First-principles data

rev-vdW-DF2 run on dissociation step *Mo(CH2CHCH2)(CO)2 → *Mo(CH2CHCH2)(CO) + *CO on the (321) facet of Mo (remark: the saddle has no imaginary mode on a rigid slab) finished: transition-state Mo–C bond length for the bond being broken = 3.05 Å, q_Bader(ads) at the TS = -3.12 e, zero-point energy correction to the forward activation energy = -0.03 eV